Calculated properties

With PBEsol on r2SCAN geometries, we obtain for vacancy-assisted nickel migration in NNb (P-6m2, hexagonal) (Nb sublattice, paired with V_Nb, rich limits at the elemental references or the onset of spontaneous vacancy formation, other compounds not considered) (remark: the same calculation in r2SCAN missed its lab check; diffusion in real samples may be far faster) an activation energy of diffusion with equilibrium vacancies, Nb-rich of 5.99 eV and an activation energy of diffusion with equilibrium vacancies, N-rich of 3.32 eV.

Calculations on vacancy-assisted tin migration in MoN (Pnma, orthorhombic) (Mo-site substitution plus Mo vacancy, b < c < a cell convention, element-rich limits at the elemental phases or spontaneous vacancy onset, ignoring other compounds) with PBEsol on r2SCAN geometries (remark: the same calculation in r2SCAN missed its lab check; the perfect host can distort, which makes this less sure; a structure wasn't relaxed in its final electronic state; diffusion in real samples may be far faster) yield an activation energy of diffusion with equilibrium vacancies, Mo-rich of 3.28 eV and an activation energy of diffusion with equilibrium vacancies, N-rich of 2.21 eV.

With PBEsol on r2SCAN geometries, we obtain for vacancy-assisted indium migration in Re (P63/mmc, hexagonal) (substitutional on the Re site, paired with V_Re) (remark: the same calculation in r2SCAN missed its lab check on differences between solutes) a diffusion activation energy at the equilibrium vacancy concentration of 4.95 eV and an extrinsic diffusion activation energy (fixed vacancy concentration) of 1.46 eV.

With RPBE on r2SCAN geometries, we obtain for vacancy-assisted lanthanum migration in NbSi2 (P6222, hexagonal) (Si sublattice, paired with V_Si, rich limits at the elemental references or the onset of spontaneous vacancy formation, other compounds not considered) (remark: the same calculation in r2SCAN missed its lab check; diffusion in real samples may be far faster) an activation energy of diffusion with equilibrium vacancies, Nb-rich of 1.35 eV and an activation energy of diffusion with equilibrium vacancies, Si-rich of 2.14 eV.

Calculations on Cd migration by the vacancy mechanism in ZrN (Fm-3m) (on Zr's site, paired with a vacancy of Zr, rich limits set by the pure elements or spontaneous vacancies, ignoring other compounds) with PBEsol on r2SCAN geometries (remark: the same calculation in r2SCAN missed its lab check; diffusion in real samples may be far faster) yield an activation energy of diffusion with equilibrium vacancies, Zr-rich of 7.01 eV and an activation energy of diffusion with equilibrium vacancies, N-rich of 4.04 eV.

With PBEsol on r2SCAN geometries, we obtain for vacancy-assisted platinum migration in CZr (Fm-3m, cubic) (Zr sublattice, paired with V_Zr, rich limits at the elemental references or the onset of spontaneous vacancy formation, other compounds not considered) (remark: the same calculation in r2SCAN missed its lab check; a lower path may be missing; diffusion in real samples may be far faster) an activation energy of diffusion with equilibrium vacancies, Zr-rich of 10.49 eV and an activation energy of diffusion with equilibrium vacancies, C-rich of 9.52 eV.